Simulation summary

Formula & System & Functional & Length of the new Cl-In bond in the product [Å] \\
\hline
InF3(01-12) & ligand transfer F* + TiCl4 → Cl* + TiFCl3, which hands Cl to a top In atom (originally bonded to 6 F), 1.17 nm² cell & r2SCAN+rVV10 & 2.55 \\